{"compound": "InGaZnO4 in the amorphous state", "system": "O atom (bonded to 3 In and 1 Zn; 3.66 Å from the defect) at an O vacancy (charge 0; the missing O was bonded to 1 In and 3 Zn; nearest metals In at 1.5 Å, Zn at 2.0 Å, Zn at 2.1 Å, Zn at 2.2 Å and Ga at 3.9 Å)", "method": "HSE06 on r²SCAN geometries", "remark": "such values missed their lab check; a learned potential made the glass", "quadrupole coupling C_Q of ¹⁷O [MHz]": 2.64}